According to DD-RSH-CAM, Re_Zr in hafnium zirconium oxide HfZrO4 [Cmmm, #65] (remark: spin-orbit coupling matters here, and is left out; less sure for a partly filled d or f shell) has a transition level above valence band (+3/+2) of 2.05 eV, a transition level below conduction band (+3/+2) of 4.47 eV, a transition level above valence band (+2/+1) of 2.60 eV, a transition level below conduction band (+2/+1) of 3.92 eV, a transition level above valence band (+1/0) of 2.91 eV and a transition level below conduction band (+1/0) of 3.61 eV.